First-principles data

| crystal | system | functional | C-H distance in the transition state (breaking bond) [Å] | magnitude of the transition state's imaginary frequency (rigid slab) [cm-1] | net Bader charge on the adsorbate in the transition state [e] | zero-point correction to the forward barrier [eV] |
|---|---|---|---|---|---|---|
| loss of one H atom from adsorbed CH₃CH₂I to the Ru(0001) surface, leaving CH₃CHI* and H*, at an iodine precoverage of 4.9 atoms per nm² | supercell area of 1.02 nm² | rev-vdW-DF2 | 1.52 | 963 | -0.10 | -0.18 |